{"formula": "Mg3LaY2Ir3", "sg": "Amm2", "case": "(010) surface, 18.8 Å film", "xc": "HSE12", "remark": "doubtful: it includes the strain energy of another functional's geometry", "E_surf [J m-2]": 1.27}
{"formula": "CoPt2", "sg": "P-62m", "case": "(10-10) surface, 12.6 Å film", "xc": "HISS", "remark": "doubtful: it includes the strain energy of another functional's geometry", "E_surf [J m-2]": 0.68}